Simulation summary

Crystal & Space group & Method & Magnetic moment [μB/atom] \\
\hline
ReOs3B2 & P3m1 & r²SCAN & 0.0 \\